DFT results

Q: What does PBE with spin-orbit coupling, by independent particles and with the shift to HSE06's gap, where absorption reaches 1 per μm give for PbThF8 (P-1, #2) (gap: HSE06, wavelength: 589, thickness: 500) (remark: by direct transitions alone, 0.08 eV above the indirect gap)?
A: The threshold energy hν for an absorption coefficient of 1 per μm including the spin-orbit interaction is 4.96 eV.